Computed values

At the r²SCAN+rVV10 level, the reaction Si-O + HF → Si-F + H-O of one molecule with one Si-O bond in Na2Si2O5 in the amorphous state (at a single typical bond 1.61 Å long, where the attacked silicon has 4 Si–O bonds and the leaving oxygen has 2 O–Si bonds 162° apart, ahead of the molecule's arrival) (remark: a learned potential made the glass) shows a QTAIM charge of the attacked Si center of 3.26 e and a net Bader charge on the departing O of -1.66 e.

According to r²SCAN+rVV10, the reaction Si-H + HBr → Si-Br + H2 of one molecule with one Si-H bond in a-Si:H with 10 at.% H (H12Si108 model) (at one 1.49 Å bond picked for a low transition state, with the attacked Si bonded to H at 1.49, Si at 2.37, Si at 2.42 and Si at 2.48 Å, and the leaving H to 1 Si, at the transition state) (remark: a learned potential made the glass; other bonds change too; the highest of 3 saddles; a higher saddle may lie on the way; the gap nearly closes, so one determinant may be unreliable) has a QTAIM charge of the attacked Si center of 0.02 e, a net Bader charge on the departing H of -0.03 e, a partial charge (Bader) on the molecule's Br of -0.57 e and a net atomic charge of the transferred H from Bader analysis of 0.00 e.

According to r²SCAN+rVV10, the reaction Si-O + HBr → Si-Br + H-O of one molecule with one Si-O bond in organosilicate glass (SiCOH) with CH3/Si = 1/3 (Si30C10O55H30 model) (in the TS for cleavage of one 1.65 Å bond selected for a low saddle-point energy, between the attacked Si (bonded to 3 O, 1 C) and the leaving O (bonded to 2 Si, bond angle 122°)) (remark: the glass is a bond-switching model) has a QTAIM charge of the attacked Si center of 2.99 e, a net Bader charge on the departing O of -1.50 e, a partial charge (Bader) on the molecule's Br of -0.67 e and a net atomic charge of the transferred H from Bader analysis of 0.67 e.

According to r²SCAN+rVV10, the reaction Si-O + HCl → Si-Cl + H-O of one molecule with one Si-O bond in amorphous SiOCN (hydrogen content 11 at.%, cell composition Si40O40N18C10H14) (one 1.62 Å bond in a 111° Si–O–Si bridge, selected for low TS energy, attack at the Si center bearing 3 O and 1 N, leaving O shared by 2 Si, evaluated with the still intact molecule next to the bond) (remark: the glass is a bond-switching model) has a QTAIM charge of the attacked Si center of 3.22 e, a net Bader charge on the departing O of -1.63 e, a partial charge (Bader) on the molecule's Cl of -0.53 e and a net atomic charge of the transferred H from Bader analysis of 0.48 e.

At the r²SCAN+rVV10 level, the reaction Si-N + H2 → Si-H + H-N of one molecule with one Si-N bond in Hf2Si2O5N2 in the amorphous state (at one 1.74 Å bond picked as typical, with the attacked Si bonded to 1 O and 3 N, and the leaving N to 2 Si and 1 Hf at angles of 91° and 138° to the bond, in the product) (remark: a learned potential made the glass; the attacked bond doesn't fully break) shows a QTAIM charge of the attacked Si center of 3.04 e, a net Bader charge on the departing N of -1.84 e, a Bader charge on the attacking H atom of the molecule of -0.70 e and a net atomic charge of the transferred H from Bader analysis of 0.42 e.

According to r²SCAN+rVV10, the reaction Si-O + CH3OH → Si-OCH3 + H-O of one molecule with one Si-O bond in Si27C18O45H54 model of porous organosilicate glass (SiCOH) with two methyls for every three silicon atoms (TS, one typical site with d(Si–O) = 1.62 Å and ∠Si–O–Si = 139° before reaction, attacked Si bound to 3 O + 1 C, leaving O to 2 Si) (remark: the glass is a bond-switching model) has a QTAIM charge of the attacked Si center of 3.14 e, a net Bader charge on the departing O of -1.53 e, a partial charge (Bader) on the molecule's O of -1.34 e and a net atomic charge of the transferred H from Bader analysis of 0.66 e.

At the r²SCAN+rVV10 level, the reaction Si-O + NH3 → Si-NH2 + H-O of one molecule with one Si-O bond in amorphous Zn2SiO4 (at one 1.64 Å bond picked as typical, with the attacked Si bonded to 4 O, and the leaving O to 1 Si and 2 Zn at angles of 121° and 125° to the bond, at the transition state) (remark: a learned potential made the glass; other bonds change too; the highest of 2 saddles; a higher saddle may lie on the way) shows a QTAIM charge of the attacked Si center of 3.19 e, a net Bader charge on the departing O of -1.32 e, a partial charge (Bader) on the molecule's N of -1.60 e and a net atomic charge of the transferred H from Bader analysis of 0.61 e.

At the r²SCAN+rVV10 level, the reaction Si-Si + HCl → Si-Cl + H-Si of one molecule with one Si-Si bond in silicon-rich hydrogenated amorphous silicon nitride (SiN:H) with 13% H (modelled as Si52N56H16) (at one 2.41 Å bond picked as typical, with the attacked Si bonded to 1 H, 2 N and 1 Si, and the leaving Si to 3 N and 1 Si at angles of 107°, 110° and 111° to the bond, in the product) (remark: the glass is a bond-switching model) shows a QTAIM charge of the attacked Si center of 2.96 e, a net Bader charge on the departing Si of 2.98 e, a partial charge (Bader) on the molecule's Cl of -0.78 e and a net atomic charge of the transferred H from Bader analysis of -0.68 e.

At the r²SCAN+rVV10 level, the reaction Si-OH + CH3OH → Si-OCH3 + H2O of one molecule with one Si-OH bond in amorphous SiO2 with one OH group to six Si (modelled as Si36O75H6) (at one 1.62 Å bond picked for a low product, with the attacked Si bonded to 4 O, and the leaving O to 1 H and 1 Si at an angle of 115° to the bond, at the transition state) (remark: the glass is a bond-switching model) shows a QTAIM charge of the attacked Si center of 3.27 e, a net Bader charge on the departing O of -1.39 e, a partial charge (Bader) on the molecule's O of -1.32 e and a net atomic charge of the transferred H from Bader analysis of 0.65 e.

At the r²SCAN+rVV10 level, the reaction Si-O + NH3 → Si-NH2 + H-O of one molecule with one Si-O bond in borosilicate glass (BSG) with 4 B atoms per 15 Si atoms (Si30B8O72 cell) (at a single typical bond 1.61 Å long, where the attacked silicon has 4 Si–O bonds and the leaving oxygen has 2 O–Si bonds 148° apart, ahead of the molecule's arrival) (remark: the glass is a bond-switching model) shows a QTAIM charge of the attacked Si center of 3.28 e and a net Bader charge on the departing O of -1.64 e.

At the r²SCAN+rVV10 level, the reaction Si-O + H2S → Si-SH + H-O of one molecule with one Si-O bond in phosphosilicate glass (P/Si molar ratio 0.125, simulated as Si32P4O74) (TS structure for a 1.61 Å scissile bond chosen as representative, where the attacked silicon has 4 O ligands and the leaving oxygen binds 2 Si at 158° to the bond) (remark: the glass is a bond-switching model) shows a QTAIM charge of the attacked Si center of 3.15 e, a net Bader charge on the departing O of -1.50 e, a partial charge (Bader) on the molecule's S of -0.53 e and a net atomic charge of the transferred H from Bader analysis of 0.56 e.

At the r²SCAN+rVV10 level, the reaction Si-O + H2 → Si-H + H-O of one molecule with one Si-O bond in bond-switch-generated a-SiO2 of normal density (one 1.62 Å bond taken as typical, in a 127° Si–O–Si linkage with 4 O on the attacked Si and 2 Si on the leaving-group O, reactant state with the molecule nearby) (remark: the glass is a bond-switching model) shows a QTAIM charge of the attacked Si center of 3.26 e, a net Bader charge on the departing O of -1.64 e, a Bader charge on the attacking H atom of the molecule of 0.00 e and a net atomic charge of the transferred H from Bader analysis of 0.00 e.

According to r²SCAN+rVV10, the reaction Si-C + H2S → Si-SH + H-C of one molecule with one Si-C bond in organosilicate glass (SiCOH) with CH2 as a quarter of its bridges (modelled as Si32C16O48H32) (at one 1.85 Å bond picked for a low transition state, with the attacked Si bonded to 2 O and 2 C, and the leaving C to 2 H and 2 Si at angles of 106°, 111° and 114° to the bond, at the transition state) (remark: the glass is a bond-switching model) has a QTAIM charge of the attacked Si center of 2.97 e, a net Bader charge on the departing C of -1.16 e, a partial charge (Bader) on the molecule's S of -0.52 e and a net atomic charge of the transferred H from Bader analysis of 0.13 e.

At the r²SCAN+rVV10 level, the reaction Si-C + CH3OH → Si-OCH3 + H-C of one molecule with one Si-C bond in hydrogenated amorphous silicon carbide (SiC:H) with 42% H (modelled as Si40C44H60) (at one 1.91 Å bond picked for a low transition state, with the attacked Si bonded to 1 H and 3 C, and the leaving C to 1 H and 3 Si at angles of 101°, 103° and 131° to the bond, in the product) (remark: the glass is a bond-switching model) shows a QTAIM charge of the attacked Si center of 2.87 e, a net Bader charge on the departing C of -1.42 e, a partial charge (Bader) on the molecule's O of -1.38 e and a net atomic charge of the transferred H from Bader analysis of 0.00 e.

According to r²SCAN+rVV10, the reaction Si-C + HBr → Si-Br + H-C of one molecule with one Si-C bond in a-SiOC (9 at.% C, H-free, Si42C10O64 supercell) (product end of the path, representative 1.89 Å Si–C bond, Si with 3 O and 1 C, departing C with 4 Si at 107°, 114° and 117° to the bond) (remark: the glass is a bond-switching model; the molecule splits at another bond first) has a QTAIM charge of the attacked Si center of 3.10 e, a net Bader charge on the departing C of -2.06 e, a partial charge (Bader) on the molecule's Br of -0.64 e and a net atomic charge of the transferred H from Bader analysis of -0.05 e.

At the r²SCAN+rVV10 level, the reaction Si-N + CH3OH → Si-OCH3 + H-N of one molecule with one Si-N bond in Si2N2O in the amorphous state (in the product, for one typical 1.75 Å Si–N bond, with the attacked Si bonded to 1 O and 3 N and the leaving N to 3 Si at 87° and 134° to the bond) (remark: a learned potential made the glass; other bonds change too; the attacked bond doesn't fully break) shows a QTAIM charge of the attacked Si center of 3.15 e, a net Bader charge on the departing N of -1.97 e, a partial charge (Bader) on the molecule's O of -1.37 e and a net atomic charge of the transferred H from Bader analysis of 0.47 e.